compound, case, theory, remark, shortest bond length C-H [Å], longest bond length C-H [Å], bond length C-Hf [Å], height above the adsorbate-free surface's top heavy atom [Å]
α-cristobalite SiO2(101) slab with single (Q3) silanols at a coverage of 4.9 nm⁻², "C atom (in C8H13HfO; bonded to 3 H and Hf) of the adsorbed product of the step O-H* + Hf(MeCp)2Me(OMe) → O-Hf(MeCp)Me(OMe)* + MeCpH, coverage 0.61 per nm²", r²SCAN+rVV10, the product may have lower forms, 1.09, 1.10, 2.21, 2.3